Simulation summary

r2SCAN+U run on monoclinic V(BF4)2 in No. 15 finished: electron DOS mass mde = 8.2 m0, effective conduction band density of states (300 K) = 5.9e+20 cm⁻³, splitting between the lowest CB and the next like-spin CB = 0.00 eV, ΔE from CBM to opposite-spin CBM = 0.94 eV, valence-band density-of-states effective mass = 45 m0, effective valence band density of states (300 K) = 7.6e+21 cm⁻³